Simulation summary

We ran hybrid DFT (HSE06) on Y6RuIn2 in P31m and found that its DOS near EF (about ±0.4 eV) is 0.902 states/eV per atom.
We ran DFT (LDA) on a neutral gold-on-platinum antisite (Au_Pt) (site 2 of 3) in AuPt5Mg2 in Pbam (32-atom cell) and found that its DOS near EF (about ±0.4 eV) is 0.724 states/eV per atom.
We ran r2SCAN+D4 on Ga substituting for Al in Ag2Zn3Al2 in C2/m (1 in 8) and found that its DOS near EF (about ±0.4 eV) is 0.295 states/eV per atom.
We ran HSE06+D3(BJ) on yttrium on the hafnium site (Y_Hf) in TiHf2Se4Te2 in C2/m (1 in 6) and found that its DOS near EF (about ±0.4 eV) is 0.154 states/eV per atom.
We ran hybrid DFT (HSE06) on a neutral vacant magnesium site (Va_Mg) in GaMgSrGe2 in I-4m2 (25-atom cell) and found that its DOS near EF (about ±0.4 eV) is 0.315 states/eV per atom.
We ran DFT (LDA) on a neutral vacant nickel site (Va_Ni) (next to 8 Ni and 2 Si) in Ni11YSi in C2/m (26-atom cell) and found that its DOS near EF (about ±0.4 eV) is 1.629 states/eV per atom, its near-EF spin polarization is -9.36 %, its total spin moment per cell is 1.9 Bohr magnetons and its highest spin moment of any atom is 0.138 Bohr magnetons.
We ran MS-B86bl on titanium on the yttrium site (Ti_Y) in HfY2P3 in P-3m1 (1 in 8) and found that its DOS near EF (about ±0.4 eV) is 0.301 states/eV per atom.
We ran DFT (r2SCAN) on a neutral vacant boron site (Va_B) (9-fold site) in RuTaB in Pmma (36-atom cell) and found that its DOS near EF (about ±0.4 eV) is 0.413 states/eV per atom.
We ran DFT-PBEsol on GdMg6Ca in P-6m2 and found that its DOS near EF (about ±0.4 eV) is 1.055 states/eV per atom, its near-EF spin polarization is -34.24 % and its highest spin moment of any atom is 7.247 Bohr magnetons.
We ran hybrid DFT (HSE06) on tin on the indium site (Sn_In) (site 3 of 4) in In9Y2La in P4/mmm (1 in 18) and found that its DOS near EF (about ±0.4 eV) is 0.384 states/eV per atom.
We ran hybrid DFT (HSE06) on a neutral Ag-on-Ni antisite (next to 6 Te) in Ni2AgTe3 in P-3m1 (36-atom cell) and found that its DOS near EF (about ±0.4 eV) is 0.198 states/eV per atom.
We ran DFT-PBEsol on a neutral vacant titanium site (Va_Ti) (next to 12 Fe and 4 Ti) in AlFe8Ti3 in P3m1 (36-atom cell) and found that its DOS near EF (about ±0.4 eV) is 1.126 states/eV per atom, its near-EF spin polarization is -2.69 %, its total spin moment per cell is 20.2 Bohr magnetons and its highest spin moment of any atom is 1.298 Bohr magnetons.
We ran hybrid DFT (HSE06) on Mg5Sc3 in Cmmm and found that its DOS near EF (about ±0.4 eV) is 0.624 states/eV per atom.
We ran DFT-PBEsol on Pd substituting for Pt (site 1 of 2) in Pt4Au3 in R-3m (25% Pd) and found that its DOS near EF (about ±0.4 eV) is 0.996 states/eV per atom.
We ran DFT (LDA) on CuAuSn in I4/mmm and found that its DOS near EF (about ±0.4 eV) is 0.303 states/eV per atom.
When a neutral Sc-on-Hf antisite (next to 4 Ti and 8 Zr) in ScHf2Zr4Ti in P4/mmm (32-atom cell) is calculated with hybrid DFT (HSE06), the DOS near EF (about ±0.4 eV) is 1.119 states/eV per atom.
We ran optB88-vdW on Ti3Pt in Pm-3n and found that its DOS near EF (about ±0.4 eV) is 1.264 states/eV per atom.
We ran DFT-PBEsol on lead on the niobium site (Pb_Nb) in Nb2C (niobium subcarbide) in P-3m1 (1 in 18) and found that its DOS near EF (about ±0.4 eV) is 0.460 states/eV per atom.
When germanium on the aluminum site (Ge_Al) (14-fold site) in Al3V2 in C2/m (5.56% Ge) is calculated with DFT-PBEsol (remark: doubtful: the average over energy may be far from the value at the Fermi level itself, and can even change the other way), the DOS near EF (about ±0.4 eV) is 0.488 states/eV per atom.
We ran rVV10 on Ti2Pt2S3Se5 in Pm and found that its DOS near EF (about ±0.4 eV) is 0.313 states/eV per atom.
We ran HISS on aluminum on the magnesium site (Al_Mg) in ZnLa4Mg in P4/mmm (1 in 4) and found that its DOS near EF (about ±0.4 eV) is 0.987 states/eV per atom.
We ran hybrid DFT (HSE06) on cobalt on the copper site (Co_Cu) in HfCuP2 in P4/nmm (1 in 8) and found that its DOS near EF (about ±0.4 eV) is 0.226 states/eV per atom.
When Au substituting for Ag in Sc2AgAl2 in P4/mbm (1 in 6) is calculated with HSEsol, the DOS near EF (about ±0.4 eV) is 0.491 states/eV per atom.
When SrMg5Ni2 in C2/m is calculated with DFT (r2SCAN), the DOS near EF (about ±0.4 eV) is 0.531 states/eV per atom.
We ran hybrid DFT (HSE06) on P substituting for S (4-fold site) in covellite CuS in P63/mmc (5.56% P) and found that its DOS near EF (about ±0.4 eV) is 0.227 states/eV per atom.
We ran hybrid DFT (HSE06) on Ir2TaMg in P4/mmm and found that its DOS near EF (about ±0.4 eV) is 0.392 states/eV per atom.
We ran MN15-L on SnCuAu4Mg2 in R-3m and found that its DOS near EF (about ±0.4 eV) is 0.271 states/eV per atom.
When a neutral Mg interstitial in Mg5Zn2In in Fmmm (32-atom cell) is calculated with DFT-PBEsol, the DOS near EF (about ±0.4 eV) is 0.389 states/eV per atom.
When selenium on the nitrogen site (Se_N) in rock-salt zirconium mononitride in Fm-3m (1 in 27) is calculated with DFT (r2SCAN), the DOS near EF (about ±0.4 eV) is 0.330 states/eV per atom.
When gallium on the zinc site (Ga_Zn) in AlZn2PtY4 in R-3m (1 in 8) is calculated with hybrid DFT (HSE06), the DOS near EF (about ±0.4 eV) is 0.422 states/eV per atom.
We ran DFT-PBEsol on a neutral Y vacancy (site 1 of 2) in YAgAl in P-6m2 (36-atom cell) (remark: doubtful: a label or description may not fit the structure that was computed) and found that its DOS near EF (about ±0.4 eV) is 0.644 states/eV per atom.
We ran r2SCAN+D3(BJ) on a neutral iridium-on-silicon antisite (Ir_Si) in PdIrSi in F-43m (48-atom cell) and found that its DOS near EF (about ±0.4 eV) is 0.401 states/eV per atom.